Computed values

| formula | symmetry | case | functional | remark | result |
|---|---|---|---|---|---|
| monoclinic Li2HgSnTeSe3 | #8 | - | PET-OMat-S (machine-learned potential) | without LO-TO splitting | highest zone-center phonon frequency 335 cm⁻¹ |
| HfCoGe2Si2 | R3m | - | GGA-PBEsol | - | resistivity times mean free path, ρλ (in the basal plane) 21.01 10⁻¹⁶ Ω m²; resistivity times mean free path, ρλ (along c) 15.96 10⁻¹⁶ Ω m²; Poisson's ratio (Hill average) 0.281; longitudinal speed of sound in a polycrystal 5.528 km/s; transverse speed of sound in a polycrystal 3.053 km/s; elastic Debye temperature 403.0 K |
| trigonal NaLiHgF6 | #149 | - | HSE | - | volume 13.7 Å³ per atom |
| tetragonal SrMg2Bi2 | #139 | - | r²SCAN | - | lowest optical phonon at the zone centre (negative if imaginary) 47.98 cm⁻¹ |
| CuAu2Zn3 | P4/mmm | - | DFT-LDA | doubtful: it includes the strain energy of another functional's geometry | formation energy -0.18 eV per atom |
| SrCaPt3Zn | R3m | +1.5% uniaxial strain along [1-100] | BEEF-vdW | - | computed band gap 0.00 eV |
| tetragonal YScIn2N4 | #119 | under biaxial strain of +3% in the (001) plane | r²SCAN | - | strain normal to the (001) plane -2.294 % |
| C2H3AgClN | P21/m | at 1.5 GPa | r2SCAN+D3(BJ) | - | volume 12.2 Å³ per atom |
| orthorhombic TiNi (nitinol) | #51 | keeping the TiPd lattice | GGA-PBEsol | - | lowest optical phonon at the zone centre (negative if imaginary) 91.83 cm⁻¹ |
| LiAgGa2Se4 | I-4 | - | N12 | - | hole mass (harmonic mean over directions) 0.413 m_e; shear modulus (Hill average) 19.10 GPa; Young's modulus (Hill average) 50.24 GPa; highest zone-centre vibration of the computed cell 315.3 cm⁻¹; energy of mixing from AgGaSe2 and LiGaSe2 in the I-42d structure -1.824 meV/atom; Poisson's ratio (Hill average) 0.316 |
| triclinic LiAgMgSiSe3Te | #1 | - | HSE | - | lowest optical phonon at the zone centre (negative if imaginary) 48.29 cm⁻¹ |
| monoclinic Sc7InO12 | #6 | - | r2SCAN+D3(BJ)-ATM | doubtful: it includes the strain energy of another functional's geometry | energy of mixing from Sc2O3 and In2O3 in the Pnma structure 7.779 meV/atom |
| TaGa2F8 | C2/m | - | HSE | doubtful: it includes the strain energy of another functional's geometry | formation energy -2.64 eV per atom |
| MgCaZn3Te5 | Imm2 | - | SevenNet-l3i5 (machine-learned potential) | - | lowest optical phonon at the zone centre (negative if imaginary) 30.28 cm⁻¹ |
| Nb2H | C222 | - | HSE | - | bulk modulus 193 GPa |
| orthorhombic YAgS2 | #25 | - | GGA-PBEsol | without LO-TO splitting | highest zone-center phonon frequency 301 cm⁻¹ |
| orthorhombic SrMg3Ga | #63 | - | optB86b-vdW | doubtful: it includes the strain energy of another functional's geometry | energy of mixing from SrGa4 and SrMg4 in the I4/mmm structure -66.13 meV/atom |
| monoclinic Pb3Sn3SeS5 | #8 | under biaxial strain of -1.5% in the (100) plane | MACE-MPA-0 (machine-learned potential) | without LO-TO splitting | highest zone-center phonon frequency 220 cm⁻¹ |
| trigonal BaCaLi2P2 | #164 | - | PET-OMAD-S (machine-learned potential) | - | elastic constant C44 35.55 GPa; Poisson's ratio (Hill average) 0.208; longitudinal speed of sound in a polycrystal 5.235 km/s; transverse speed of sound in a polycrystal 3.179 km/s; elastic Debye temperature 376.8 K |
| orthorhombic BaCuAs2 | #63 | -1.5% biaxial (001) strain at constant perpendicular cell length | r²SCAN | - | mean distance to the nearest neighbour 2.714 Å; shortest distance from Cu to its first shell of neighbours 2.509 Å; longest distance from Cu to its first shell of neighbours 2.555 Å |
| triclinic CaB2SiS6 | #1 | - | WC | doubtful: it includes the strain energy of another functional's geometry | formation energy -0.85 eV per atom |
| monoclinic MgSbS2Br | #12 | - | GGA-PBEsol | - | formation energy -0.96 eV per atom |
| zinc-blende CdS | F-43m | +0.5% uniaxial strain along [001] | rVV10 | - | energy relative to the unstrained cell 0.037 meV/atom; uniaxial stress, positive in tension 0.120 GPa |
| monoclinic LiHg2TlSe2S2 | #5 | - | GGA-PBEsol | without LO-TO splitting | highest zone-center phonon frequency 383 cm⁻¹ |
| monoclinic TaSi4C5 | #8 | - | HISS+SOC | - | computed band gap 0.00 eV |
| tetragonal YZrSb | #129 | - | GGA-PBEsol | - | resistivity at 300 K 40.9 μΩ cm |
| rhombohedral ScSbO3 | #160 | - | GGA-PBEsol | - | hole mass (harmonic mean over directions) 1.667 m_e; shear modulus (Hill average) 34.28 GPa; Young's modulus (Hill average) 90.84 GPa; elastic constant C11 178.8 GPa; elastic constant C12 94.02 GPa |
| orthorhombic BaSrZnSb2 | #36 | - | r²SCAN | - | formation energy -1.04 eV per atom |
| tetragonal Na2AlGaS4 | #121 | - | r²SCAN | - | static dielectric constant 11.4 |
| B2NP | P-4m2 | at 2 GPa | r²SCAN | - | volume 8.6 Å³ per atom |
| orthorhombic La2Ag2Al | #71 | keeping the Ca2Ag2Al lattice | SevenNet-0 (machine-learned potential) | - | lowest optical phonon at the zone centre (negative if imaginary) 47.57 cm⁻¹ |
| Mg6Ga3Si2Ge | C2 | -2.4% biaxial strain in the (001) plane | r2SCAN+SOC | - | volume 18.8 Å³ per atom |